AcPt2Si2 [P4/nmm], (103) surface by r2SCAN -> specific surface energy 1.17 J m-2
marcasite CoS₂ by r2SCAN -> maximum local magnetic moment 1.06 μB, μ0M 0.27 T, absolute DOS spin polarization at EF 100 %, energy change from FM to the most stable non-FM ordering 41 meV per magnetic atom; vs experiment: CoS2 (Pa-3): saturation moment per atom 0.31 μB; CoS2 (pyrite type, Pa-3): ordered moment 0.882 μB (single crystal, for Co, 20 K, unpolarised neutron diffraction)
InTiAsO₆ [P312, trigonal], compare: mixture by PBE -> V_atom (PBE) 11.25 Å³ per atom, ΔEf (PBE) -1.882 eV atom⁻¹
Pt₂O₃Cl₂ [I4₁, tetragonal] by HSE06 -> calculated energy band gap 2.17 eV